Relaxed structures from a DFT study of these cases:
- an O vacancy with added N near the interface of amorphous SiO2 on amorphous InGaZnO4
- an O vacancy near the interface of amorphous SiO2 on amorphous InGaZnO4

They can include metastable forms and reference structures, such as a clean host or a free molecule. Learned potentials proposed many of the starting structures, and made any amorphous part.

A periodic cell (Ga20In20NO149Si35Zn20, charge +2, net moment 1 μB), relaxed in HSE06:
245
Lattice="11 0 0 0 11 0 0 0 26.3236" pbc="T T T"
Zn 0.916 5.854 0.083
O 10.095 0.465 0.187
O 7.77 10.075 0.207
O 1.559 7.754 0.424
O 6.866 2.036 0.542
O 4.719 3.84 0.614
Ga 6.417 0.291 0.659
O 2.207 2.554 0.651
Zn 9.221 1.962 0.908
In 5.442 5.888 0.922
O 2.97 10.609 0.962
O 6.801 7.47 1.1
O 10.001 8.973 1.091
O 9.498 5.841 1.252
Zn 2.975 4.038 1.855
O 1.321 5.177 1.859
In 8.672 7.61 2.01
Ga 0.712 8.617 1.955
In 1.959 1.084 2.075
N 10.342 3.006 2.187
O 5.808 10.894 2.342
Ga 10.571 4.905 2.466
Zn 4.246 9.643 2.491
O 4.365 5.571 2.71
O 0.242 2.337 2.926
O 2.383 8.552 2.892
O 0.687 10.487 2.91
O 8.69 0.893 2.991
O 10.647 7.574 3.122
O 3.052 2.634 3.286
O 6.113 3.122 3.273
Zn 7.391 10.507 3.534
O 3.373 0.066 3.585
Zn 3.389 7.043 3.597
O 8.014 8.68 3.736
In 4.935 1.46 3.786
Ga 5.569 4.734 3.901
Zn 7.749 2.31 3.965
O 7.029 5.849 4.086
O 4.835 8.428 4.079
Ga 2.02 9.96 4.125
In 10.387 0.708 4.226
O 10.018 5.08 4.268
Zn 6.53 7.63 4.662
O 6.599 0.757 4.862
In 9.81 8.238 4.873
Ga 2.42 2.452 5.035
Zn 0.666 5.474 5.078
O 2.349 6.463 5.112
O 1.343 0.971 5.26
O 4.691 4.776 5.535
O 9.409 2.001 5.554
In 8.342 5.176 5.583
O 10.587 9.993 5.591
O 4.114 2.002 5.771
O 2.402 9.288 5.78
O 7.13 3.466 5.891
O 1.724 3.931 5.873
Zn 4.516 9.02 5.907
O 8.469 7.357 6.246
O 0.056 7.097 6.288
Ga 3.085 5.168 6.37
In 7.613 1.369 6.62
Ga 1.746 7.762 6.646
O 5.897 7.788 6.687
Ga 5.474 3.643 6.814
O 7.891 10.324 6.887
In 1.404 10.789 7.064
Zn 10.38 2.495 7.176
Ga 4.327 0.976 7.339
Ga 7.393 8.658 7.425
Zn 9.723 10.09 7.41
O 4.454 10.181 7.412
O 9.103 5.134 7.567
O 2.77 6.545 7.577
O 5.848 1.923 7.804
Ga 9.872 6.877 7.753
O 3.719 3.96 7.852
O 10.716 0.634 8.008
O 2.607 1.221 8.027
O 6.213 4.891 8.123
O 8.632 2.457 8.226
O 1.365 8.968 8.188
Zn 5.718 6.812 8.538
O 9.181 8.475 8.509
Ga 2.316 2.958 8.555
O 0.525 3.388 8.577
Ga 7.842 4.076 8.686
O 0.182 6.324 9.01
O 6.635 8.68 9.183
Zn 9.529 1.144 9.517
In 2.218 6.814 9.544
In 4.619 9.519 9.451
Ga 10.696 4.681 9.621
O 4.205 7.567 9.629
Zn 4.883 4.215 9.663
O 4.765 0.506 9.826
Ga 6.346 1.365 9.828
O 7.815 0.3 9.914
O 6.635 3.187 10.079
Zn 0.936 9.433 10.069
O 3.12 2.857 10.248
O 8.902 4.637 10.174
In 8.313 9.267 10.432
O 3.523 5.427 10.61
O 6.297 6.119 10.587
O 10.358 10.392 10.655
O 2.747 9.949 10.812
In 3.08 0.94 11.031
O 1.371 7.822 11.196
O 9.754 2.143 11.35
O 0.569 4.775 11.281
Ga 7.93 5.795 11.309
Ga 4.751 6.653 11.412
Zn 2.437 4.121 11.536
O 9.058 7.199 11.58
In 7.855 2.761 11.907
Ga 10.704 0.636 12.006
O 6.194 1.518 11.96
O 1.317 1.493 12.089
O 4.719 8.342 12.193
In 0.166 6.7 12.438
O 7.531 9.428 12.401
Zn 10.771 3.602 12.582
O 7.541 4.625 12.693
In 2.717 8.784 12.813
O 3.773 1.011 13.015
O 4.555 5.615 13.126
Si 5.353 1.253 13.343
Zn 8.557 8.03 13.333
O 9.943 10.778 13.448
Zn 7.955 0.034 13.511
O 2.472 4.036 13.471
O 2.175 6.714 13.467
O 10.258 5.282 13.648
Ga 5.756 9.049 13.588
O 10.431 8.201 13.764
O 1.377 9.998 13.811
O 8.349 1.932 13.891
O 6.033 10.884 13.91
In 2.057 1.93 14.049
Si 3.113 5.486 13.955
O 10.928 2.483 14.11
In 6.012 4.386 14.092
O 5.436 2.51 14.311
Si 10.873 9.674 14.263
O 6.931 7.819 14.428
O 4.103 9.083 14.607
Si 9.525 2.385 14.941
Si 9.833 5.283 15.226
O 9.11 3.855 15.487
O 3.501 5.467 15.512
O 8.81 6.506 15.548
O 6.402 5.453 15.668
Si 7.213 6.806 15.718
O 10.389 9.856 15.796
O 2.315 1.931 15.982
O 0.151 5.415 16.136
O 9.774 1.391 16.169
Si 4.086 9.585 16.169
O 5.378 10.517 16.384
O 7.928 10.666 16.524
O 2.768 10.413 16.578
Si 9.525 10.886 16.707
O 4.518 3.617 17.054
Si 3.715 5.008 17.065
O 6.778 7.52 17.086
Si 2.543 0.913 17.19
O 4.265 8.339 17.158
Si 6.554 0.097 17.294
O 6.351 1.7 17.436
O 2.222 4.865 17.685
Si 0.688 5.393 17.66
Si 5.37 7.438 17.913
Si 5.016 2.429 18.023
O 4.637 6.002 17.954
O 3.829 1.334 18.088
O 1.277 0.922 18.174
O 0.662 6.921 18.204
O 9.964 10.723 18.235
O 10.708 4.478 18.568
O 6.542 10.461 18.767
Si 10.979 0.675 19.075
O 10.162 2.034 19.353
O 5.815 7.996 19.371
O 5.352 3.007 19.496
O 2.681 8.034 19.569
Si 1.219 7.344 19.655
Si 10.402 3.538 19.852
Si 5.939 9.534 19.925
O 4.409 9.892 20.322
O 0.237 8.383 20.403
O 0.404 0.001 20.463
O 3.13 3.951 20.524
O 1.374 5.997 20.517
O 9.127 4.042 20.732
Si 4.705 3.75 20.764
Si 3.405 8.745 20.838
O 0.66 3.528 20.857
O 5.302 5.243 20.956
Si 1.807 4.596 21.155
O 6.809 9.754 21.244
Si 0.7 9.663 21.297
O 4.132 7.592 21.724
O 2.258 9.484 21.692
O 4.919 2.897 22.122
Si 5.106 6.365 22.096
Si 8.798 3.907 22.309
O 6.576 6.886 22.422
O 7.477 3.034 22.552
O 1.991 4.9 22.731
O 8.984 7.983 22.744
O 10.933 9.727 22.693
Si 6.882 10.326 22.763
O 6.153 0.76 22.958
O 8.601 5.359 23.037
O 8.468 10.588 23.019
Si 6.107 2.36 23.076
O 10.045 3.273 23.108
Si 7.956 6.847 23.213
Si 9.514 9.406 23.331
O 4.465 5.636 23.426
O 6.328 9.217 23.767
Si 3.007 5.159 23.935
O 5.815 2.816 24.612
Si 10.56 3.405 24.63
O 0.823 2.423 24.762
O 3.025 3.798 24.81
O 7.763 6.928 24.838
O 2.462 6.411 24.882
O 9.697 9.286 24.924
O 3.086 1.021 25.024
O 10.866 4.992 25.048
O 2.983 9.248 25.04
Si 2.319 2.431 25.364
O 9.286 3.167 25.622
In 6.411 8.53 25.637
In 8.776 5.267 25.7
Si 2.861 7.784 25.742
Si 3.519 10.628 25.762
O 5.149 10.475 25.912
Si 6.037 3.266 26.153
O 6.903 4.653 26.281
O 4.368 7.473 26.316
Si 9.436 10.057 26.317

A periodic cell (Ga20In20NO149Si35Zn20, charge +1), relaxed in HSE06:
245
Lattice="11 0 0 0 11 0 0 0 26.3236" pbc="T T T"
Si 9.387 9.882 0.005
O 10.041 0.307 0.085
O 6.986 4.52 0.099
Zn 0.743 5.898 0.144
O 7.715 9.958 0.177
Zn 9.267 1.958 0.359
O 6.86 1.902 0.527
O 1.593 7.71 0.487
O 2.196 2.53 0.585
O 4.723 3.76 0.557
Ga 6.369 0.157 0.667
O 2.695 10.637 0.832
In 5.462 5.795 0.979
O 6.874 7.319 1
O 9.591 5.758 1.149
O 9.984 8.869 1.144
O 1.163 4.938 1.756
Zn 2.932 4.015 1.906
In 8.702 7.421 2.041
Ga 0.823 8.644 2.022
In 1.712 1.153 2.065
N 9.658 2.734 2.114
Zn 4.004 9.78 2.153
Ga 10.453 4.455 2.301
O 5.778 10.683 2.337
O 10.725 1.91 2.697
O 4.415 5.426 2.729
O 2.622 8.57 2.925
O 0.698 10.368 2.949
Zn 7.902 2.339 2.968
O 6.036 2.828 3.19
O 10.861 7.533 3.197
O 2.588 2.713 3.32
O 3.31 0.175 3.387
O 8.079 8.468 3.703
Zn 3.751 7.1 3.768
Zn 7.066 10.086 3.795
In 5.017 1.195 3.923
Ga 5.646 4.5 3.911
O 8.24 0.695 3.969
O 7.186 5.484 3.958
O 10.275 4.864 4.078
Ga 2.089 10.048 4.173
Zn 0.713 6.064 4.334
In 10.314 0.772 4.434
O 5.225 8.123 4.45
In 9.81 8.254 4.881
O 2.458 6.297 4.95
Zn 6.848 7.173 5.019
Ga 2.376 2.396 5.104
O 1.357 0.841 5.253
O 6.021 10.942 5.275
In 8.664 4.636 5.402
O 4.718 4.678 5.507
O 10.395 10.037 5.644
O 4.079 1.871 5.681
O 9.586 2.294 5.703
O 7.045 3.281 5.762
O 2.424 9.342 5.802
O 8.667 6.8 5.875
Zn 5.042 9.184 6.03
In 7.655 1.304 6.19
O 0.196 7.194 6.151
Ga 3.081 5.133 6.303
O 1.908 3.66 6.353
Ga 1.826 7.828 6.685
Ga 5.577 3.704 6.884
O 6.27 7.862 7.052
Ga 4.402 0.867 7.223
In 1.494 10.807 7.166
Zn 10.381 2.646 7.386
O 7.918 10.634 7.417
O 9.378 4.841 7.469
O 2.877 6.563 7.488
Ga 9.906 6.697 7.478
Zn 9.796 10.086 7.515
O 4.482 10.107 7.624
O 5.893 1.844 7.683
O 3.954 4.016 7.946
O 6.481 4.966 7.947
Ga 7.435 8.933 7.931
O 2.74 1.235 8.019
O 10.811 0.61 8.13
O 9.194 8.311 8.193
O 8.533 2.358 8.317
Ga 2.375 3.029 8.336
O 1.445 8.971 8.259
Zn 5.752 6.693 8.572
Ga 7.942 4.083 8.664
O 0.582 3.34 8.771
O 0.273 6.353 8.844
Ga 6.503 1.433 9.428
In 2.28 6.896 9.478
Zn 9.562 1.198 9.569
Ga 10.758 4.778 9.581
O 4.298 7.623 9.604
O 6.818 9.055 9.666
In 4.685 9.607 9.725
Zn 4.794 4.071 9.818
O 6.588 3.224 9.997
O 4.996 0.598 10.091
O 8.95 4.789 10.086
Zn 0.976 9.532 10.114
O 3.095 2.936 10.196
O 7.828 0.683 10.508
O 3.5 5.507 10.633
O 6.326 6.159 10.565
O 10.344 10.443 10.753
In 8.376 9.52 10.921
O 2.786 10.092 10.87
In 3.195 1.096 11.107
O 1.41 7.903 11.16
O 0.538 4.923 11.292
Ga 7.959 5.812 11.312
O 9.789 2.272 11.408
Ga 4.78 6.686 11.408
Zn 2.352 4.171 11.493
O 9.005 7.29 11.691
In 7.747 2.589 11.793
Ga 10.73 0.785 12.082
O 1.349 1.592 12.1
O 4.768 8.431 12.139
O 5.793 2.392 12.423
In 0.202 6.799 12.424
Zn 10.598 3.738 12.528
O 7.652 4.543 12.621
In 2.752 8.868 12.796
O 7.618 9.474 12.835
O 4.618 5.643 13.122
O 3.648 1.093 13.186
O 2.241 6.801 13.439
O 2.487 4.126 13.454
O 9.959 10.875 13.49
Si 5.171 1.471 13.627
O 10.252 5.386 13.635
Zn 8.554 7.878 13.577
Ga 5.792 9.141 13.566
O 5.974 0.064 13.749
O 10.457 8.257 13.789
O 1.392 10.041 13.805
Zn 7.937 0.116 13.93
In 6.024 4.167 13.939
Si 3.169 5.557 13.927
O 8.295 2.017 13.998
In 2.002 2.101 14.104
O 10.887 2.598 14.078
Si 10.891 9.74 14.253
O 6.741 7.738 14.448
O 4.134 9.163 14.565
O 5.178 2.503 14.842
Si 9.528 2.481 14.965
Si 9.816 5.376 15.194
O 8.716 6.562 15.438
O 3.474 5.542 15.51
O 9.165 3.945 15.555
O 6.401 5.273 15.553
Si 7.076 6.684 15.659
O 10.412 9.916 15.801
O 2.084 1.971 16.077
O 0.12 5.635 16.094
Si 4.116 9.657 16.118
O 9.83 1.473 16.185
O 5.422 10.585 16.313
O 7.942 10.783 16.415
O 2.796 10.474 16.516
Si 9.555 10.963 16.681
Si 3.652 5.072 17.054
O 6.733 7.356 17.081
O 4.312 8.431 17.129
Si 2.503 0.927 17.201
O 4.442 3.691 17.155
Si 6.569 0.165 17.258
O 6.354 1.752 17.471
Si 0.64 5.511 17.609
O 2.146 4.931 17.653
Si 5.339 7.462 17.902
Si 4.991 2.467 18.02
O 4.515 6.085 17.979
O 3.823 1.353 18.051
O 0.635 7.011 18.227
O 9.908 10.756 18.227
O 1.33 0.755 18.296
O 10.618 4.577 18.45
O 6.6 10.461 18.705
Si 10.949 0.661 19.09
O 10.21 2.081 19.239
O 5.809 8.042 19.348
O 5.346 2.989 19.517
O 2.657 8.216 19.507
Si 1.258 7.416 19.647
Si 10.366 3.601 19.707
Si 5.968 9.576 19.891
O 4.451 9.988 20.299
O 0.204 0.009 20.537
O 1.571 6.067 20.462
O 0.254 8.374 20.474
O 3.102 3.842 20.585
O 9.052 4.034 20.565
O 0.614 3.662 20.712
Si 4.694 3.75 20.764
Si 3.39 8.884 20.793
O 5.188 5.291 20.881
Si 1.81 4.627 21.112
O 6.834 9.777 21.226
Si 0.657 9.692 21.339
O 2.247 9.643 21.646
O 4.067 7.684 21.661
Si 5.015 6.428 22.009
O 5.002 2.957 22.139
Si 8.799 3.901 22.152
O 6.5 6.939 22.298
O 7.58 2.917 22.484
O 1.916 4.905 22.707
O 8.935 7.944 22.684
O 8.502 5.338 22.848
O 10.929 9.664 22.765
Si 6.872 10.302 22.769
O 10.155 3.406 22.874
O 6.157 0.745 22.95
Si 6.18 2.346 23.052
Si 7.874 6.81 23.085
O 8.457 10.524 23.091
O 4.39 5.699 23.345
Si 9.49 9.316 23.358
O 6.26 9.215 23.765
Si 2.962 5.17 23.895
Si 10.592 3.534 24.414
O 5.94 2.819 24.59
O 0.803 2.512 24.684
O 3.05 3.784 24.728
O 7.636 6.82 24.706
O 3.022 1.009 24.912
O 10.816 5.084 24.945
O 2.424 6.392 24.872
O 9.63 9.071 24.946
O 2.938 9.186 25.008
Si 2.304 2.444 25.304
O 9.229 3.208 25.26
In 8.72 5.278 25.627
In 6.352 8.414 25.6
Si 2.853 7.73 25.744
Si 3.39 10.619 25.693
O 5.009 10.434 25.971
Si 6.062 3.191 26.161
O 4.376 7.415 26.297

A periodic cell (Ga20In20NO149Si35Zn20, net moment 1 μB), relaxed in HSE06:
245
Lattice="11 0 0 0 11 0 0 0 26.3236" pbc="T T T"
O 6.895 4.531 0.032
O 4.749 10.303 0.021
Si 9.303 10.049 0.058
O 7.614 9.951 0.165
O 9.758 0.528 0.298
O 6.695 1.873 0.379
Zn 8.866 2.134 0.53
O 4.647 3.765 0.546
O 1.56 7.483 0.525
Zn 0.442 5.795 0.599
Ga 6.267 0.142 0.714
O 2.169 2.495 0.72
O 2.125 10.434 0.817
In 5.408 5.792 0.924
O 9.525 5.987 1.032
O 6.677 7.436 1.102
O 9.993 9.042 1.154
In 8.643 7.586 1.881
Ga 0.946 8.73 1.91
Zn 3.02 3.869 1.974
In 1.91 1.005 2.199
N 9.101 3.108 2.179
O 1.107 4.759 2.203
O 6.051 10.768 2.477
O 4.34 5.403 2.682
Zn 4.618 9.38 2.741
Ga 10.75 3.644 2.876
O 2.723 8.461 2.853
O 10.976 7.494 3.083
O 0.749 10.256 3.123
O 5.977 2.824 3.209
O 0.443 2.005 3.311
O 3.509 10.933 3.346
O 3.118 2.527 3.44
Zn 7.844 2.493 3.483
O 8.173 8.546 3.651
Ga 5.563 4.502 3.811
Zn 3.678 6.987 3.755
O 7.036 5.595 3.92
Zn 0.829 5.937 3.916
Zn 7.409 10.292 3.86
In 5.033 1.185 4.025
Ga 2.237 9.853 4.168
O 8.547 0.83 4.263
O 5.154 8.202 4.271
O 10.41 4.551 4.517
In 10.637 0.627 4.657
In 9.961 8.174 4.776
Zn 6.855 7.386 4.854
O 2.44 6.147 4.957
Ga 2.563 2.202 5.176
O 6.156 10.871 5.27
O 1.741 0.559 5.398
In 8.444 4.936 5.366
O 4.775 4.581 5.471
O 7.31 3.173 5.6
O 2.641 9.018 5.718
O 10.556 9.847 5.721
O 8.607 6.95 5.82
O 4.257 1.874 5.906
Zn 5.062 9.303 5.985
O 0.203 7.033 6.108
O 10.12 1.875 6.308
O 1.884 3.561 6.264
Zn 10.893 3.665 6.346
Ga 3.164 4.978 6.303
In 7.943 1.262 6.37
Ga 1.908 7.531 6.531
Ga 5.661 3.53 6.753
O 6.244 7.949 6.969
O 9.461 4.792 7.288
In 2.006 10.489 7.258
O 3.005 6.379 7.464
Ga 10.025 6.631 7.506
O 8.183 10.52 7.458
Ga 4.511 0.971 7.646
O 6.137 1.839 7.606
Zn 10.049 9.831 7.6
O 4.256 10.15 7.573
O 6.597 4.912 7.696
O 4.005 3.889 7.908
Ga 7.537 8.856 7.895
O 2.751 1.261 8.177
O 1.603 8.626 8.193
Zn 10.373 1.661 8.341
O 9.227 8.129 8.255
O 8.494 2.23 8.446
Zn 5.716 6.629 8.403
Ga 2.405 3.019 8.464
O 0.322 10.985 8.451
Ga 7.977 4.031 8.606
O 0.572 3.261 8.739
O 0.374 6.168 8.787
Ga 6.811 1.486 9.404
In 2.305 6.969 9.412
O 4.367 7.638 9.51
O 6.856 9.123 9.602
O 5.035 0.715 9.677
Ga 10.796 4.684 9.66
In 4.759 9.62 9.712
Zn 4.838 4.085 9.83
O 6.633 3.303 9.934
O 8.963 4.884 9.932
Zn 0.933 9.64 9.992
O 3.128 3.013 10.257
O 6.314 6.134 10.441
O 3.51 5.555 10.575
O 7.674 0.721 10.831
O 2.87 10.119 10.75
In 8.354 9.693 10.9
O 10.315 10.34 10.856
In 3.171 1.116 11.01
O 1.403 7.989 11.102
Ga 7.951 5.828 11.224
O 0.551 4.963 11.325
Ga 4.798 6.729 11.323
O 9.789 2.492 11.445
Zn 2.386 4.279 11.531
O 9.002 7.256 11.68
In 7.761 2.647 11.814
Ga 10.606 0.882 11.859
O 1.304 1.572 11.999
O 4.764 8.476 12.072
O 5.747 2.487 12.358
In 0.149 6.894 12.354
Zn 10.589 3.823 12.62
O 7.621 4.62 12.577
In 2.715 8.902 12.736
O 7.587 9.475 12.811
O 3.635 1.128 13.076
O 4.591 5.699 13.077
O 9.952 0.026 13.422
O 2.215 6.846 13.389
Si 5.146 1.531 13.549
O 2.483 4.16 13.463
Zn 8.529 7.892 13.532
Ga 5.773 9.186 13.534
O 5.952 0.122 13.675
O 10.263 5.48 13.654
O 10.421 8.368 13.703
Zn 7.932 0.188 13.756
O 1.389 10.111 13.765
In 5.987 4.218 13.895
Si 3.144 5.612 13.9
In 1.936 2.051 14.004
O 8.256 2.083 14.009
O 10.887 2.671 14.152
Si 10.857 9.857 14.154
O 6.693 7.77 14.421
O 4.107 9.207 14.523
O 5.149 2.537 14.783
Si 9.496 2.529 14.978
Si 9.785 5.434 15.195
O 8.685 6.625 15.422
O 9.119 4.006 15.54
O 6.38 5.307 15.52
O 3.445 5.633 15.487
Si 7.041 6.726 15.63
O 10.375 10.001 15.712
O 2.126 1.981 15.975
O 0.065 5.669 16.133
Si 4.085 9.678 16.087
O 9.746 1.524 16.214
O 5.402 10.589 16.291
O 2.771 10.492 16.52
O 7.913 10.762 16.487
Si 9.521 10.989 16.658
Si 3.618 5.114 17.015
Si 2.492 0.976 17.145
O 4.407 3.73 17.069
O 6.692 7.386 17.058
O 4.261 8.442 17.096
Si 6.527 0.181 17.259
O 6.328 1.778 17.41
O 2.12 4.961 17.633
Si 0.6 5.501 17.632
Si 4.974 2.517 17.941
Si 5.298 7.487 17.877
O 3.805 1.405 18.009
O 4.488 6.101 17.963
O 1.296 0.897 18.227
O 9.949 10.737 18.183
O 0.557 6.983 18.287
O 10.62 4.522 18.475
O 6.474 10.53 18.739
Si 10.944 0.684 19.047
O 10.106 2.047 19.271
O 5.759 8.07 19.325
O 5.355 3.081 19.416
O 2.59 8.1 19.596
Si 10.361 3.557 19.741
Si 1.151 7.368 19.721
Si 5.87 9.596 19.9
O 4.34 9.943 20.318
O 0.281 0.014 20.468
O 3.127 3.987 20.464
O 0.166 8.38 20.504
O 1.355 6.016 20.567
O 0.663 3.507 20.683
Si 4.71 3.829 20.672
O 9.12 4.083 20.659
O 5.266 5.341 20.866
Si 3.328 8.812 20.854
Si 1.778 4.564 21.1
Si 0.612 9.705 21.334
O 6.715 9.777 21.255
O 4.043 7.641 21.731
O 2.183 9.566 21.708
O 4.987 2.983 22.017
Si 5.004 6.389 22.065
Si 8.832 3.946 22.243
O 6.461 6.948 22.428
O 7.565 2.995 22.507
O 1.908 4.719 22.697
O 10.83 9.787 22.723
O 8.888 8.012 22.798
Si 6.758 10.351 22.783
O 6.089 0.818 22.907
Si 6.133 2.418 22.994
O 10.176 3.435 22.978
O 8.529 5.391 22.954
O 8.342 10.578 23.085
Si 7.853 6.852 23.19
O 4.358 5.553 23.321
Si 9.427 9.433 23.388
O 6.103 9.345 23.837
Si 2.917 5.048 23.896
O 5.808 2.92 24.502
Si 10.559 3.454 24.553
O 2.37 6.326 24.745
O 0.723 2.371 24.827
O 2.965 3.679 24.776
O 7.598 6.884 24.802
O 9.658 9.33 24.974
O 2.96 0.909 25.11
O 2.826 9.072 25.079
O 10.875 4.938 25.175
O 9.111 3.182 25.269
Si 2.235 2.36 25.425
In 8.7 5.262 25.643
In 6.203 8.429 25.621
Si 2.759 7.566 25.715
Si 3.15 10.469 25.886
Si 5.954 3.209 26.084
O 4.313 7.274 26.191

A periodic cell (Ga20In20NO149Si35Zn20, charge -1), relaxed in HSE06:
245
Lattice="11 0 0 0 11 0 0 0 26.3236" pbc="T T T"
O 10.172 0.287 0.042
O 6.807 4.529 0.048
O 4.794 10.255 0.01
In 8.832 4.557 0.22
O 7.732 9.988 0.158
O 6.532 1.879 0.45
O 4.554 3.812 0.523
O 1.551 7.525 0.51
Zn 0.442 5.877 0.634
Ga 6.321 0.122 0.687
Zn 9.534 1.829 0.652
O 2.104 2.469 0.689
O 2.211 10.426 0.823
In 5.351 5.834 0.881
O 9.562 6.162 1.179
O 6.451 7.599 1.191
O 10.001 8.998 1.213
In 8.436 7.698 1.778
N 9.242 3.226 1.884
Zn 3.019 3.872 1.931
Ga 0.996 8.733 1.921
In 2.011 0.994 2.198
O 1.163 4.765 2.207
O 6.122 10.755 2.463
O 4.385 5.418 2.696
Zn 4.714 9.347 2.694
Ga 10.792 3.611 2.837
O 2.837 8.467 2.822
Zn 7.947 2.458 3.044
O 0.828 10.275 3.1
O 6.095 2.842 3.228
O 0.19 7.529 3.16
O 0.568 2.025 3.353
O 3.216 2.527 3.399
O 3.597 10.925 3.364
O 8.192 8.559 3.646
Ga 5.612 4.51 3.806
Zn 3.739 6.996 3.773
Zn 7.504 10.334 3.832
O 7.075 5.614 3.898
Zn 0.906 5.896 3.9
In 5.111 1.205 4.007
O 8.6 0.929 4.124
Ga 2.315 9.829 4.137
O 5.203 8.231 4.314
O 10.438 4.517 4.487
In 10.67 0.639 4.628
In 10 8.14 4.718
Zn 6.9 7.393 4.86
O 2.491 6.154 4.976
Ga 2.577 2.191 5.118
In 8.49 4.914 5.309
O 6.279 10.932 5.272
O 1.754 0.552 5.391
O 4.808 4.578 5.469
O 7.312 3.242 5.717
O 2.631 9.016 5.714
O 10.455 9.864 5.658
O 8.648 6.929 5.799
O 4.256 1.837 5.871
Zn 5.145 9.346 5.977
O 0.222 7.043 6.114
O 1.905 3.548 6.228
In 7.929 1.288 6.283
O 10.108 1.873 6.284
Zn 10.911 3.656 6.33
Ga 3.194 4.963 6.306
Ga 1.934 7.514 6.516
Ga 5.715 3.584 6.78
O 6.287 7.979 6.98
In 2.032 10.493 7.239
O 9.475 4.799 7.285
O 3.004 6.36 7.479
Ga 10.021 6.648 7.482
Zn 10.046 9.866 7.545
O 4.295 10.171 7.543
O 8.18 10.595 7.492
Ga 4.517 1 7.611
O 6.133 1.862 7.612
O 6.579 4.964 7.778
O 4.009 3.88 7.896
Ga 7.561 8.91 7.897
O 2.767 1.256 8.192
O 9.244 8.165 8.232
O 1.639 8.642 8.197
Zn 10.359 1.662 8.311
Zn 5.749 6.683 8.435
O 0.33 10.994 8.414
O 8.504 2.256 8.458
Ga 2.409 3.016 8.453
Ga 8.001 4.054 8.59
O 0.578 3.272 8.717
O 0.365 6.199 8.793
Ga 6.839 1.493 9.378
In 2.309 6.979 9.409
O 4.372 7.662 9.52
Ga 10.802 4.699 9.642
O 6.865 9.127 9.604
O 5.049 0.722 9.689
In 4.764 9.644 9.691
Zn 4.852 4.1 9.809
O 6.641 3.308 9.94
O 8.971 4.897 9.94
Zn 0.939 9.646 9.957
O 3.132 3.028 10.249
O 6.321 6.167 10.473
O 3.52 5.569 10.575
O 2.872 10.131 10.749
O 7.682 0.728 10.831
O 10.326 10.35 10.835
In 8.365 9.703 10.891
In 3.19 1.128 10.995
O 1.403 8.003 11.102
Ga 7.959 5.839 11.23
O 0.554 4.969 11.317
Ga 4.795 6.745 11.336
O 9.791 2.503 11.443
Zn 2.391 4.29 11.523
O 9.01 7.268 11.685
Ga 10.611 0.893 11.837
In 7.757 2.667 11.787
O 1.309 1.577 11.99
O 4.75 8.482 12.093
In 0.146 6.902 12.346
O 5.748 2.5 12.368
Zn 10.591 3.833 12.613
O 7.627 4.63 12.584
In 2.702 8.921 12.726
O 7.576 9.477 12.797
O 3.634 1.14 13.073
O 4.582 5.705 13.09
O 9.948 0.034 13.399
O 2.205 6.854 13.388
O 2.472 4.166 13.459
Zn 8.522 7.906 13.533
Ga 5.759 9.2 13.543
Si 5.143 1.541 13.553
O 5.947 0.13 13.676
Zn 7.926 0.203 13.7
O 10.26 5.49 13.653
O 10.417 8.377 13.703
O 1.38 10.124 13.778
In 5.986 4.223 13.891
Si 3.13 5.618 13.902
In 1.927 2.052 13.996
O 8.246 2.086 13.989
Si 10.843 9.87 14.149
O 10.878 2.68 14.151
O 6.691 7.799 14.44
O 4.088 9.23 14.531
O 5.146 2.545 14.789
Si 9.479 2.534 14.963
Si 9.768 5.435 15.189
O 8.673 6.63 15.423
O 9.089 4.01 15.519
O 6.362 5.324 15.513
O 3.412 5.64 15.493
Si 7.028 6.739 15.638
O 10.335 10.016 15.699
O 2.108 1.98 15.97
O 0.042 5.646 16.138
Si 4.063 9.696 16.095
O 9.719 1.534 16.204
O 5.369 10.622 16.296
O 2.745 10.499 16.545
O 7.881 10.775 16.512
Si 9.489 0.002 16.655
Si 3.588 5.119 17.02
O 4.389 3.742 17.067
O 6.675 7.382 17.074
O 4.254 8.456 17.095
Si 2.464 0.99 17.157
Si 6.494 0.197 17.276
O 6.301 1.794 17.433
O 2.093 4.945 17.639
Si 0.571 5.487 17.642
Si 5.276 7.494 17.887
O 3.774 1.427 18.022
Si 4.946 2.537 17.958
O 4.453 6.115 17.964
O 1.262 0.926 18.235
O 9.931 10.75 18.175
O 0.544 6.981 18.268
O 10.582 4.528 18.495
O 6.422 10.537 18.748
Si 10.907 0.702 19.053
O 10.058 2.058 19.277
O 5.728 8.079 19.334
O 5.322 3.115 19.426
O 2.556 8.115 19.594
Si 1.125 7.368 19.71
Si 10.313 3.565 19.77
Si 5.837 9.601 19.921
O 4.307 9.943 20.349
O 0.231 0.015 20.467
O 3.095 3.978 20.492
O 1.329 6.009 20.546
O 0.121 8.375 20.471
O 0.633 3.494 20.683
Si 4.683 3.856 20.694
O 9.095 4.096 20.702
O 5.211 5.376 20.876
Si 3.276 8.82 20.871
Si 1.737 4.561 21.106
Si 0.542 9.694 21.324
O 6.708 9.794 21.255
O 3.966 7.644 21.746
O 2.114 9.571 21.706
O 4.988 3.015 22.029
Si 4.948 6.407 22.095
Si 8.784 3.982 22.297
O 7.574 2.946 22.522
O 6.374 6.974 22.497
O 1.832 4.724 22.7
O 10.725 9.739 22.689
O 8.8 7.914 22.81
Si 6.694 10.349 22.797
O 6.076 0.837 22.875
Si 6.127 2.429 23.007
O 10.15 3.529 23.032
O 8.369 5.371 22.98
O 8.264 10.47 23.215
O 4.276 5.555 23.325
Si 7.739 6.806 23.337
Si 9.362 9.304 23.399
O 5.89 9.421 23.806
Si 2.843 5.05 23.898
O 5.769 2.916 24.512
Si 10.525 3.359 24.594
O 0.751 2.299 24.716
O 2.255 6.333 24.721
O 2.925 3.683 24.77
O 7.413 6.963 24.9
O 2.815 9.087 25.043
O 9.685 9.091 24.962
O 3.018 0.911 25.109
O 9.153 2.84 25.307
Si 2.221 2.336 25.394
O 10.821 4.717 25.459
In 6.098 8.438 25.547
Si 2.71 7.577 25.664
Si 3.196 10.461 25.867
Si 5.866 3.193 26.101
O 4.251 7.24 26.104
Si 9.416 9.914 26.318
